Calculations on the 4-formula-unit SrTiO3 perovskite supercell with 3 Ba substituted for Sr (lowest arrangement found, (001) film clamped to the lattice of SrVO3, space group P4mm, pseudocubic axes a ≤ b) with r2SCAN+rVV10 (remark: not checked against measurements; functionals give different forms of the perovskite cell; for one orientation of the dopants; omits the quantum motion that keeps real SrTiO3 non-polar; includes local shifts around the defects) yield a mean Ti polar displacement along the a axis of 0.000 angstrom, a b component of the average Ti polar displacement of 0.000 angstrom and an average polar shift of Ti in the c direction of 0.280 angstrom.

Calculations on rutile TiO2 with 2 Al for Ti and 1 O vacancy in 8 formula units (lowest arrangement found, (110) film clamped to the lattice of IrO2, space group Cm, the ideal rutile cell's axes a ≤ b) with PBEsol (remark: not checked against measurements; undoped rutile TiO2 comes out much too soft; includes local shifts around the defects) yield a mean Ti polar displacement along the a axis of 0.035 angstrom, a b component of the average Ti polar displacement of 0.035 angstrom and an average polar shift of Ti in the c direction of 0.157 angstrom.

Calculations on rutile TiO2 with 2 Al for Ti and 1 O vacancy in 8 formula units (lowest arrangement found, (101) film at 0% biaxial strain, space group Cm, the ideal rutile cell's axes) with PBEsol (remark: not checked against measurements; undoped rutile TiO2 comes out much too soft; includes local shifts around the defects) yield a mean Ti polar displacement along the a axis of 0.043 angstrom, a b component of the average Ti polar displacement of 0.043 angstrom, an average polar shift of Ti in the c direction of 0.045 angstrom and a P_ionic from formal oxidation states of 13.7 μC/cm².

Calculations on perovskite BaTiO3 with 6 Hf for Ti in 8 formula units (one quasi-random cell, stress-free, space group Pmc21, pseudocubic axes a ≤ b ≤ c) with LDA (remark: not checked against measurements; its symmetry isn't settled; includes local shifts around the defects) yield a mean Ti polar displacement along the a axis of 0.000 angstrom, a b component of the average Ti polar displacement of 0.000 angstrom and an average polar shift of Ti in the c direction of 0.154 angstrom.

With r2SCAN+rVV10, we obtain for perovskite-phase SrTiO3 ((001) film clamped to the lattice of SrMoO3, space group Ima2, pseudocubic axes a ≤ b) (remark: not checked against measurements; omits the quantum motion that keeps real SrTiO3 non-polar) a mean Ti polar displacement along the a axis of 0.104 angstrom, a b component of the average Ti polar displacement of 0.104 angstrom and an average polar shift of Ti in the c direction of 0.000 angstrom.

Calculations on the 8-formula-unit SrTiO3 perovskite supercell with 4 Ba substituted for Sr (one quasi-random cell, (001) film clamped to the lattice of SrRuO3, space group P42mc, pseudocubic axes a ≤ b) with PBEsol (remark: not checked against measurements; for one orientation of the dopants; omits the quantum motion that keeps real SrTiO3 non-polar; includes local shifts around the defects) yield a mean Ti polar displacement along the a axis of 0.000 angstrom, a b component of the average Ti polar displacement of 0.000 angstrom and an average polar shift of Ti in the c direction of 0.142 angstrom.

With LDA, we obtain for perovskite-phase BaTiO3 ((111) film clamped to the lattice of SrRuO3, space group R3m, pseudocubic axes a ≤ b ≤ c) (remark: not checked against measurements) a mean Ti polar displacement along the a axis of 0.047 angstrom, a b component of the average Ti polar displacement of 0.049 angstrom and an average polar shift of Ti in the c direction of 0.049 angstrom.

Calculations on a (110) superlattice composed of the perovskites SrTiO3 and LaScO3 (1/1 stacking of cation planes, fully relaxed cell, P21 symmetry, pseudocubic setting a ≤ b) with r2SCAN+rVV10 (remark: not checked against measurements; omits the quantum motion that keeps real SrTiO3 non-polar) yield a mean Ti polar displacement along the a axis of 0.000 angstrom, a b component of the average Ti polar displacement of 0.000 angstrom and an average polar shift of Ti in the c direction of 0.118 angstrom.

With PBEsol, we obtain for the 8-formula-unit BaTiO3 perovskite supercell with 4 Ca substituted for Ba (single quasirandom supercell optimized at zero stress, Pmm2, pseudocubic axes ordered a ≤ b ≤ c) (remark: not checked against measurements; the perovskite cell's tilts and polarity may come from its cation order; includes local shifts around the defects) a mean Ti polar displacement along the a axis of 0.000 angstrom, a b component of the average Ti polar displacement of 0.000 angstrom and an average polar shift of Ti in the c direction of 0.239 angstrom.

Calculations on anatase TiO2 with 2 Y for Ti and 1 O vacancy in 8 formula units (lowest arrangement found, stress-free, space group P1, the ideal anatase cell's axes a ≤ b) with LDA (remark: not checked against measurements; the anatase cell is probably only metastable; the anatase cell is partly reconstructed; an anion lies between two sites, so this means little; includes local shifts around the defects) yield a mean Ti polar displacement along the a axis of 0.047 angstrom, a b component of the average Ti polar displacement of 0.011 angstrom, an average polar shift of Ti in the c direction of 0.060 angstrom and a P_ionic from formal oxidation states of 13.2 μC/cm².

Calculations on (P, N) co-doped rutile TiO2 with 1 P replacing Ti and 1 N replacing O in 8 formula units (energetically most favorable arrangement found, stress-free (P1), referred to the ideal rutile cell with a ≤ b) with LDA (remark: not checked against measurements; undoped rutile TiO2 comes out much too soft; includes local shifts around the defects) yield a mean Ti polar displacement along the a axis of 0.008 angstrom, a b component of the average Ti polar displacement of 0.020 angstrom and an average polar shift of Ti in the c direction of 0.025 angstrom.

Calculations on the 8-formula-unit CaTiO3 perovskite supercell with 1 Hf substituted for Ti (stress-free, space group P1, pseudocubic axes a ≤ b ≤ c) with r2SCAN+rVV10 (remark: not checked against measurements; functionals disagree on how polar it is; includes local shifts around the defects) yield a mean Ti polar displacement along the a axis of 0.001 angstrom, a b component of the average Ti polar displacement of 0.037 angstrom and an average polar shift of Ti in the c direction of 0.042 angstrom.

Calculations on the 4-formula-unit SrTiO3 perovskite supercell with 1 Hf substituted for Ti ((001) film coherently strained to SrMoO3, space group P1, pseudocubic axes with a ≤ b) with LDA (remark: not checked against measurements; for one orientation of the dopants; omits the quantum motion that keeps real SrTiO3 non-polar; includes local shifts around the defects) yield a mean Ti polar displacement along the a axis of 0.058 angstrom, a b component of the average Ti polar displacement of 0.054 angstrom and an average polar shift of Ti in the c direction of 0.064 angstrom.

With LDA, we obtain for rutile TiO2 with 1 Al for Ti and 1 Ta for Ti in 8 formula units (lowest arrangement found, (110) film at -2% biaxial strain, space group Cm, the ideal rutile cell's axes a ≤ b) (remark: not checked against measurements; for one orientation of the dopants; undoped rutile TiO2 comes out much too soft; includes local shifts around the defects) a mean Ti polar displacement along the a axis of 0.022 angstrom, a b component of the average Ti polar displacement of 0.022 angstrom and an average polar shift of Ti in the c direction of 0.025 angstrom.

With PBEsol, we obtain for a (110) superlattice composed of the perovskites SrTiO3 and BaZrO3 (3 and 1 cation planes in turn, stress-free, space group Pmc21, pseudocubic axes a ≤ b) (remark: not checked against measurements; its symmetry isn't settled; omits the quantum motion that keeps real SrTiO3 non-polar) a mean Ti polar displacement along the a axis of 0.000 angstrom, a b component of the average Ti polar displacement of 0.000 angstrom and an average polar shift of Ti in the c direction of 0.167 angstrom.

With PBEsol, we obtain for TiO2:N (anatase, 2 N in place of O plus 1 vacant O site per 16 f.u.) (most stable configuration found, fully relaxed, Pm symmetry, ideal anatase axes, a ≤ b) (remark: not checked against measurements; an anion lies between two sites, so this means little; includes local shifts around the defects) a mean Ti polar displacement along the a axis of 0.000 angstrom, a b component of the average Ti polar displacement of 0.038 angstrom, an average polar shift of Ti in the c direction of 0.031 angstrom and a P_ionic from formal oxidation states of 8.7 μC/cm².

With PBEsol, we obtain for rutile TiO2 with 2 Ti replaced by Bi and 1 oxygen vacancy in a supercell of 12 formula units (lowest-energy configuration found, zero stress, space group Pm, axes of the ideal rutile cell with a ≤ b) (remark: not checked against measurements; the rutile cell is partly reconstructed; the rutile cell can't hold a distortion that may lower it; functionals disagree on whether it's polar; undoped rutile TiO2 comes out much too soft; includes local shifts around the defects) a mean Ti polar displacement along the a axis of 0.065 angstrom, a b component of the average Ti polar displacement of 0.065 angstrom and an average polar shift of Ti in the c direction of 0.045 angstrom.

Calculations on perovskite SrTiO3 with 1 W for Ti and 1 Sr vacancy in 4 formula units (lowest arrangement found, stress-free, space group P1, pseudocubic axes a ≤ b ≤ c) with LDA (remark: not checked against measurements; omits the quantum motion that keeps real SrTiO3 non-polar; includes local shifts around the defects) yield a mean Ti polar displacement along the a axis of 0.006 angstrom, a b component of the average Ti polar displacement of 0.030 angstrom and an average polar shift of Ti in the c direction of 0.111 angstrom.

Calculations on rutile TiO2 with 2 Al for Ti and 1 O vacancy in 16 formula units (lowest arrangement found, (110) film strained 50% of the way to the lattice of IrO2, space group Cm, the ideal rutile cell's axes a ≤ b) with PBEsol (remark: not checked against measurements; the rutile cell can't hold a distortion that may lower it; for one orientation of the dopants; undoped rutile TiO2 comes out much too soft; includes local shifts around the defects) yield a mean Ti polar displacement along the a axis of 0.041 angstrom, a b component of the average Ti polar displacement of 0.041 angstrom and an average polar shift of Ti in the c direction of 0.094 angstrom.

With PBEsol, we obtain for rutile-phase TiO2 with 1 substitutional Hf on the Ti sublattice per 8-formula-unit supercell (coherent (110) epitaxy on RuO2, film space group P1, axes as in ideal rutile, chosen so that a ≤ b) (remark: not checked against measurements; functionals disagree on how polar it is; for one orientation of the dopants; undoped rutile TiO2 comes out much too soft; includes local shifts around the defects) a mean Ti polar displacement along the a axis of 0.023 angstrom, a b component of the average Ti polar displacement of 0.007 angstrom and an average polar shift of Ti in the c direction of 0.049 angstrom.

With PBEsol, we obtain for TiO2 (anatase, 16 f.u. cell, 1 Ce in place of Ti) (stress-free, space group C2, the ideal anatase cell's axes a ≤ b) (remark: not checked against measurements; includes local shifts around the defects) a mean Ti polar displacement along the a axis of 0.005 angstrom, a b component of the average Ti polar displacement of 0.005 angstrom and an average polar shift of Ti in the c direction of 0.000 angstrom.

Calculations on In-doped SrTiO3 perovskite with 1 In on Ti sites and 1 interstitial hydrogen per 8 f.u. (stress-free P1 cell, most stable ordering found, pseudocubic frame with a ≤ b ≤ c) with LDA (remark: not checked against measurements; omits the quantum motion that keeps real SrTiO3 non-polar; includes local shifts around the defects) yield a mean Ti polar displacement along the a axis of 0.035 angstrom, a b component of the average Ti polar displacement of 0.002 angstrom and an average polar shift of Ti in the c direction of 0.086 angstrom.

With LDA, we obtain for the 8-formula-unit SrTiO3 perovskite supercell with 6 Hf substituted for Ti (SQS, no configurational averaging, zero stress, space group: P21, pseudocubic axes: a ≤ b ≤ c) (remark: not checked against measurements; omits the quantum motion that keeps real SrTiO3 non-polar; includes local shifts around the defects) a mean Ti polar displacement along the a axis of 0.000 angstrom, a b component of the average Ti polar displacement of 0.000 angstrom and an average polar shift of Ti in the c direction of 0.119 angstrom.

With PBEsol, we obtain for rutile TiO2 with 1 Y for Ti and 1 interstitial H in 16 formula units (lowest arrangement found, stress-free, space group P1, the ideal rutile cell's axes a ≤ b) (remark: not checked against measurements; the rutile cell can't hold a distortion that may lower it; undoped rutile TiO2 comes out much too soft; includes local shifts around the defects) a mean Ti polar displacement along the a axis of 0.021 angstrom, a b component of the average Ti polar displacement of 0.019 angstrom and an average polar shift of Ti in the c direction of 0.042 angstrom.